DFT results

Q: What does rev-vdW-DF2 give for MoOF adsorbed on Mo(110) (remark: this method missed its lab check on binding energies)?
A: The ΔG of adsorption at 200 °C and a pressure of 10 Pa, harmonic adsorbate model is -4.17 eV, the ΔG of adsorption at 300 °C and a pressure of 10 Pa, harmonic adsorbate model is -3.89 eV and the ΔG of adsorption at 400 °C and a pressure of 10 Pa, harmonic adsorbate model is -3.61 eV.

Task: estimate the r²SCAN+rVV10//rev-vdW-DF2 result for WO2I* on W(110) (remark: the same calculation in rev-vdW-DF2 missed its lab check on binding energies; some starts fell apart, so it may be short-lived).
Answer: ΔG of adsorption at 200 °C and a pressure of 10 Pa, harmonic adsorbate model -4.39 eV, ΔG of adsorption at 300 °C and a pressure of 10 Pa, harmonic adsorbate model -4.08 eV and ΔG of adsorption at 400 °C and a pressure of 10 Pa, harmonic adsorbate model -3.79 eV

Q: What does r²SCAN+rVV10//rev-vdW-DF2 give for NO adsorbed on Al-terminated θ-CuAl2(001) (remark: the same calculation in rev-vdW-DF2 missed its lab check on binding energies; some starts fell apart, so it may be short-lived)?
A: The ΔG of adsorption at 200 °C and a pressure of 10 Pa, harmonic adsorbate model is -2.18 eV, the ΔG of adsorption at 300 °C and a pressure of 10 Pa, harmonic adsorbate model is -1.92 eV and the ΔG of adsorption at 400 °C and a pressure of 10 Pa, harmonic adsorbate model is -1.66 eV.

Q: What does r²SCAN+rVV10//rev-vdW-DF2 give for CH3CH2CH3 on the silicon-terminated IrSi(011) surface, Miller index referred to axes b < a < c (remark: the same calculation in rev-vdW-DF2 missed its lab check on binding energies)?
A: The ΔG of adsorption at 200 °C and a pressure of 10 Pa, harmonic adsorbate model is 0.66 eV, the ΔG of adsorption at 300 °C and a pressure of 10 Pa, harmonic adsorbate model is 0.87 eV and the ΔG of adsorption at 400 °C and a pressure of 10 Pa, harmonic adsorbate model is 1.08 eV.

Q: What does rev-vdW-DF2 give for SiCl2I2 adsorbed on Ni/Si-terminated NiSi(111) (remark: this method missed its lab check on binding energies)?
A: The ΔG of adsorption at 200 °C and a pressure of 10 Pa, harmonic adsorbate model is 0.66 eV, the ΔG of adsorption at 300 °C and a pressure of 10 Pa, harmonic adsorbate model is 0.93 eV and the ΔG of adsorption at 400 °C and a pressure of 10 Pa, harmonic adsorbate model is 1.19 eV.

Task: estimate the r²SCAN+rVV10//rev-vdW-DF2 result for BH2N(C(CH3)(NCH3))(CH3) adsorbed at the (111) facet of Rh (remark: the same calculation in rev-vdW-DF2 missed its lab check on binding energies; the slab's lower magnetic state isn't used).
Answer: ΔG of adsorption at 200 °C and a pressure of 10 Pa, harmonic adsorbate model -1.94 eV, ΔG of adsorption at 300 °C and a pressure of 10 Pa, harmonic adsorbate model -1.62 eV and ΔG of adsorption at 400 °C and a pressure of 10 Pa, harmonic adsorbate model -1.31 eV

Q: What does RPBE//rev-vdW-DF2 give for TaBr5 adsorbed on the (110) facet of Al3Ta with Al as the terminating layer (remark: the same calculation in rev-vdW-DF2 missed its lab check on binding energies)?
A: The ΔG of adsorption at 200 °C and a pressure of 10 Pa, harmonic adsorbate model is 0.46 eV, the ΔG of adsorption at 300 °C and a pressure of 10 Pa, harmonic adsorbate model is 0.73 eV and the ΔG of adsorption at 400 °C and a pressure of 10 Pa, harmonic adsorbate model is 1.00 eV.

Q: What does r²SCAN+rVV10//rev-vdW-DF2 give for C2H4(ads) on TiSi2(021) (C49 structure, Si termination, a < c < b) (remark: the same calculation in rev-vdW-DF2 missed its lab check on binding energies)?
A: The ΔG of adsorption at 200 °C and a pressure of 10 Pa, harmonic adsorbate model is -0.17 eV, the ΔG of adsorption at 300 °C and a pressure of 10 Pa, harmonic adsorbate model is 0.09 eV and the ΔG of adsorption at 400 °C and a pressure of 10 Pa, harmonic adsorbate model is 0.34 eV.